1. Mg_4 cluster on α-cristobalite SiO2(101) (2.4 OSiMe3/nm², 2.4 OH/nm²), lowest-energy structure found, unreacted with the surface: HSE06+D3(BJ)//r2SCAN+rVV10 (remark: the same calculation in r2SCAN+rVV10 missed its lab check; includes a change of depth between the clusters) fragmentation energy into adsorbed clusters of 2 and 2 atoms 0.25 eV
2. Nb_4 on bare Si(100)-p(2×2) with tilted (buckled) dimers, lowest-energy structure found, unreacted with the surface: DFT (PBEsol) (remark: the same calculation in r2SCAN+rVV10 missed its lab check; an atom lies within the surface; may include a change of the surface itself; rests on an intact structure that is metastable against reacting with the surface; a cluster fell apart in this method; the flat form isn't level) fragmentation energy into adsorbed clusters of 2 and 2 atoms 2.31 eV